{"compound": "PdCu5", "space_group": "Cmmm", "system": "(100) surface, d_slab = 3.7 Å", "method": "r2SCAN+SOC", "electron work function [eV]": 4.80}
{"compound": "LaBi2AlO6", "space_group": "R3", "method": "HSE06", "calculated largest energy gap near the Fermi level [eV]": 4.040, "calculated E_gap (HOMO-LUMO) [eV]": 4.040}